Simulation summary

With HISS, we obtain for the (100) surface of BaCuPS4 in I-4 (13.5 Å film) an IP of 6.08 eV.

With hybrid DFT (HSE06), we obtain for the (100) facet of ScNi₂B₂C in I4/mmm, #139 (film 8.4 angstroms in thickness) a work function of 4.21 eV.